crystal, space group, functional, result
WRe3, P-6m2, "r2SCAN, with independent particles", film's extinction coefficient k at 193 nm 3.14; film's refractive index n at 193 nm 1.54; thickness for an optical density of 3 at 193 nm 34 nm
TbCo9Si2, I41/amd, "r2SCAN, with independent particles", film's extinction coefficient k at 193 nm 1.80; film's refractive index n at 193 nm 1.56
NaLa2IrO6, P21/c, "r2SCAN with the gap of HSE06, with independent particles", film's extinction coefficient k at 193 nm 0.26; film's refractive index n at 193 nm 2.54
LiZr2Sb3, P-4m2, "r2SCAN+rVV10, with independent particles", film's extinction coefficient k at 193 nm 2.28; film's refractive index n at 193 nm 1.44
Sc5Se8, C2/m, "r2SCAN+rVV10, with independent particles", film's extinction coefficient k at 193 nm 1.61; film's refractive index n at 193 nm 1.47
MgSnBi2, I-42d, "r2SCAN+rVV10, with independent particles", film's extinction coefficient k at 193 nm 1.98; film's refractive index n at 193 nm 0.84; thickness for an optical density of 3 at 193 nm 58 nm
Y3InN, Pm-3m, "r2SCAN, with independent particles", film's extinction coefficient k at 193 nm 1.78; film's refractive index n at 193 nm 1.12; thickness for an optical density of 3 at 193 nm 63 nm
cubic TaC, -, "r2SCAN, with independent particles", film's extinction coefficient k at 193 nm 2.14; film's refractive index n at 193 nm 2.09
Fe8Co, I4/mmm, "r2SCAN, with independent particles", film's extinction coefficient k at 193 nm 1.61; film's refractive index n at 193 nm 0.81; thickness for an optical density of 3 at 193 nm 71 nm
half-Heusler ScNiSb, -, "r2SCAN+rVV10 with the gap of HSE06, with independent particles", film's extinction coefficient k at 193 nm 2.33; film's refractive index n at 193 nm 1.50
Cr2F5, C2/c, "r2SCAN+rVV10 with the gap of HSE06, with independent particles", film's extinction coefficient k at 193 nm 0.06; film's refractive index n at 193 nm 1.61
La4Ga2O9, P21/c, "r2SCAN with the gap of HSE06, with independent particles", film's extinction coefficient k at 193 nm 0.24; film's refractive index n at 193 nm 2.55
Ni5(SeO3)4Br2, P-1, "r2SCAN+U with the gap of HSE06, with independent particles", film's extinction coefficient k at 193 nm 0.66; film's refractive index n at 193 nm 2.41
Sr3Sn2O7, Cmcm, "r2SCAN with the gap of HSE06, with independent particles", film's extinction coefficient k at 193 nm 0.25; film's refractive index n at 193 nm 2.19
Ba3MgRe2O9, P-3m1, "r2SCAN with the gap of HSE06, with independent particles", film's extinction coefficient k at 193 nm 0.69; film's refractive index n at 193 nm 1.50
Co2MnGe, Fm-3m, "r2SCAN, with independent particles", film's extinction coefficient k at 193 nm 1.77; film's refractive index n at 193 nm 1.93; thickness for an optical density of 3 at 193 nm 60 nm
MnPt7, Fm-3m, "r2SCAN, with independent particles", film's extinction coefficient k at 193 nm 1.38; film's refractive index n at 193 nm 1.41
NaSrHfSbO6, F-43m, "r2SCAN with the gap of HSE06, with independent particles", film's extinction coefficient k at 193 nm 0.05; film's refractive index n at 193 nm 2.47
PrPdGa, Pnma, "r2SCAN, with independent particles", film's extinction coefficient k at 193 nm 1.62; film's refractive index n at 193 nm 1.23; thickness for an optical density of 3 at 193 nm 69 nm
Zr3Ni4Si4, Immm, "r2SCAN, with independent particles", film's extinction coefficient k at 193 nm 2.31; film's refractive index n at 193 nm 1.87; thickness for an optical density of 3 at 193 nm 46 nm
YScAl, Cmcm, "r2SCAN, with independent particles", film's extinction coefficient k at 193 nm 1.80; film's refractive index n at 193 nm 1.32; thickness for an optical density of 3 at 193 nm 61 nm
RbSc5Te8, C2/m, "r2SCAN+rVV10 with the gap of HSE06, with independent particles", film's extinction coefficient k at 193 nm 1.43; film's refractive index n at 193 nm 1.75
CdIn4Sb4Se, R3m, "r2SCAN+rVV10 with the gap of HSE06, with independent particles", film's extinction coefficient k at 193 nm 2.22; film's refractive index n at 193 nm 1.04
Ba4Bi3O10, I4/mmm, "r2SCAN, with independent particles", film's extinction coefficient k at 193 nm 0.92; film's refractive index n at 193 nm 2.26; thickness for an optical density of 3 at 193 nm 113 nm